Calculated properties

TaSi (No. 225) by MACE-MPA-0 (machine-learned potential) → bulk modulus 114 GPa
ordered SnS0.125Se0.875 (No. 6) by rev-vdW-DF2 → mean bond length between the Sn site and its 3 nearest neighbours 2.799 angstrom